rev-vdW-DF2 run on NH2-functionalized (101) face of α-cristobalite SiO2 (4.9 groups/nm²), band of the antisymmetric C-H stretch of CH3 bonded to C (5 modes per cell) at the reacting site after the step N-H* + Hf(NEtMe)4 → N-Hf(NEtMe)3* + HNEtMe, 1.6 nm² cell (remark: not checked against measurements; one of several forms of this termination; the product may have lower forms) finished: IR intensity per cell from the dynamic dipole normal to the surface = 29 km/mol